* Rb₂Li₂SiO₄ [No. 2], absolute temperature 300 K: DFT (r2SCAN) a-axis lattice thermal conductivity of a single 100 nm grain 1.3 W/m·K, b-axis lattice thermal conductivity of a single 100 nm grain 1.2 W/m·K, c-axis lattice thermal conductivity of a single 100 nm grain 0.94 W/m·K
* Na₂ZrGe₂O₇ [No. 2], absolute temperature 300 K: DFT (r2SCAN) a-axis lattice thermal conductivity of a single 100 nm grain 1.7 W/m·K, b-axis lattice thermal conductivity of a single 100 nm grain 1.4 W/m·K, c-axis lattice thermal conductivity of a single 100 nm grain 1.6 W/m·K
* CaAu₂SnSe₄ [No. 23]: r²SCAN and r²SCAN+rVV10 (remark: signs depend on the cell's orientation) purely electronic Pockels coefficient r52 -1.00 pm/V, purely electronic Pockels coefficient r63 -1.17 pm/V, purely electronic Pockels coefficient r41 -1.39 pm/V
* BaCuP₂O₇ [No. 2]: DFT (r2SCAN) centroid of the Ba-projected phonon DOS 97 cm⁻¹, centroid of the Cu-projected phonon DOS 203 cm⁻¹, centroid of the P-projected phonon DOS 634 cm⁻¹, centroid of the O-projected phonon DOS 511 cm⁻¹
* Y₂MnSnO₆ [No. 146]: r²SCAN+U and HSE06 (remark: signs depend on the cell's orientation) piezoelectric coefficient e11 -0.04 C m⁻², piezoelectric coefficient e14 0.12 C m⁻², piezoelectric coefficient e15 0.26 C m⁻², piezoelectric coefficient e22 0.01 C m⁻², piezoelectric coefficient e31 0.69 C m⁻², piezoelectric coefficient e33 1.57 C m⁻²
* NH₄TiOF₃ [No. 28]: r²SCAN+rVV10 (remark: has imaginary modes; without LO-TO splitting) maximum zone-center phonon frequency (no LO-TO splitting) 3439 cm⁻¹
* Cu₂MgSiSe₂S₂ [No. 42], valence-band holes: r²SCAN + spin-orbit coupling thermopower at 300 K for a doping level of 1e+18 cm⁻³ 582 uV/K, thermopower at 300 K for a doping level of 1e+19 cm⁻³ 386 uV/K, thermopower at 300 K for a doping level of 1e+20 cm⁻³ 209 uV/K, thermopower at 300 K for a doping level of 1e+21 cm⁻³ 108 uV/K
* Al₂Si₄O₁₀(O₂) [No. 2], absolute temperature 300 K: r²SCAN+rVV10 median phonon mean free path for heat conduction 39 nm, κ-weighted median phonon speed 4.2 km/s, median heat-carrier lifetime 7.7 ps